Simulation summary

| formula | space group | method | remark | net magnetic moment [μB/atom] |
|---|---|---|---|---|
| Y4Te7 | C2/m | r²SCAN+rVV10 | - | 0.00 |
| La2Y3Ge4 | P21/c | r²SCAN+rVV10 | the magnetic order is undecided | 0.04 |
| Ca3Zr2O7 | Cmc21 | DFT (r2SCAN) | - | 0.00 |
| NdHf2N3 | P-3m1 | DFT (r2SCAN) | 4f moments left out | 0.00 |
| ordered Mg0.8Cd0.2Se | I-4 | r²SCAN+rVV10 | - | 0.00 |
| orthorhombic magnesium germanium nitride | Pna21 | hybrid DFT (HSE06) | - | 0.00 |
| BaPd3As | Imma | DFT (r2SCAN) | - | 0.00 |
| A-site-ordered perovskite SrCu3Ru4O12 | - | DFT (r2SCAN) | - | 0.25 |
| Zr10Ga3Bi3 | P-62m | DFT (r2SCAN) | - | 0.00 |
| LuCuAsO | P4/nmm | DFT (r2SCAN) | - | 0.00 |
| MgZn2Te3 | Cc | hybrid DFT (HSE06) | - | 0.00 |
| MgBeTe2 | I-42d | r²SCANh | - | 0.00 |
| Gd3CuO6 | R-3 | r²SCAN+U | the magnetic order is undecided | 1.90 |
| Ba2IrO4 | I4/mmm | DFT (r2SCAN) | the magnetic order is undecided | 0.12 |
| Ca5GeSi2 | I4/mcm | DFT-PBEsol | - | 0.00 |
| LuAlO3 (lutetium orthoaluminate) | Pnma | r²SCAN+rVV10 | - | 0.00 |
| Tm3Fe2Ge3 | Cmcm | DFT-PBEsol | 4f moments left out; the magnetic order is undecided | 0.00 |
| ScW2 | Fd-3m | DFT (r2SCAN) | - | 0.00 |
| Sc5Ga2Bi2 | Cmce | DFT-PBEsol | - | 0.00 |
| Th2N2Te | I4/mmm | rev-vdW-DF2 | - | 0.00 |
| Y3Si5 | P-62c | DFT (r2SCAN) | - | 0.00 |
| La4ZnTe3 | R-3m | rev-vdW-DF2 | - | 0.00 |
| Ca5Al | Pnma | DFT (r2SCAN) | - | 0.07 |
| CuAlGeS4 | I-4 | hybrid DFT (HSE06) | - | 0.00 |